{"formula": "gas-phase reaction MoH2Cp2 + Si(NH2)(OSiH3)3 → MoH2(NH2)Cp + Si(OSiH3)3(cyclo[CHCHCHCHCH])", "case": "second reactant: a molecular model of an amino group on oxide; surface modeled: silicon oxynitride", "xc": "ωB97X-D3(BJ)", "remark": "another of the model's groups binds in the highest saddle, which may lie too low", "transition-state entropy at 298 K and 1 bar (relative to the separated reactants, singlet path) [J/(mol K)]": -245.4, "zero-point contribution to the transition-state enthalpy (relative to the separated reactants, singlet path) [kJ/mol]": 10.2}
{"formula": "gas-phase ligand exchange Ni(dmap)2 + Si2H6 → NiH(dmap) + CH3N(CH3)CH2CH(CH3)OSiH2SiH3", "case": "dmap: 1-dimethylamino-2-propoxide", "xc": "ωB97X-D3(BJ)", "transition-state entropy at 298 K and 1 bar (relative to the separated reactants, triplet path, step 2 of 2) [J/(mol K)]": -172.9, "zero-point contribution to the transition-state enthalpy (relative to the separated reactants, triplet path, step 2 of 2) [kJ/mol]": 5.9}
{"formula": "gas-phase protolysis Pt(MeCp)(CH3)3 + HBr → Pt(MeCp)(CH3)2Br + CH4", "xc": "ωB97X-D3(BJ)", "transition-state entropy at 298 K and 1 bar (relative to the separated reactants, singlet path, step 2 of 2) [J/(mol K)]": -152.3, "zero-point contribution to the transition-state enthalpy (relative to the separated reactants, singlet path, step 2 of 2) [kJ/mol]": 14.0}
{"formula": "gas-phase protolysis Pt(MeCp)(CH3)2Cl + HCl → Pt(MeCp)(CH3)Cl2 + CH4", "xc": "ωB97X-D3(BJ)", "transition-state entropy at 298 K and 1 bar (relative to the separated reactants, singlet path, step 2 of 2) [J/(mol K)]": -140.2, "zero-point contribution to the transition-state enthalpy (relative to the separated reactants, singlet path, step 2 of 2) [kJ/mol]": 8.6}
{"formula": "the gas-phase ligand exchange Mo(CH2CHCH2)Cp(CO)2 + TiCl4 → MoCpCl(CO)2 + Ti(CH2CHCH2)Cl3", "xc": "ωB97X-D3(BJ)", "transition-state entropy at 298 K and 1 bar (relative to the separated reactants, singlet path, step 1 of 2) [J/(mol K)]": -189.1, "zero-point contribution to the transition-state enthalpy (relative to the separated reactants, singlet path, step 1 of 2) [kJ/mol]": 1.4}